Crystal & Space group & Case & Method & Remark & Result \\
\hline
Pt-Pd-Co compound PtPdCo2 & Pmmm & - & PBE & - & theoretical band gap 0.0 eV \\
ScIn2Cu3O6 & C2/m & (010) surface, 14.8 Å film & PW91 & doubtful: it includes the strain energy of another functional's geometry & surface energy 0.9 J/m2 \\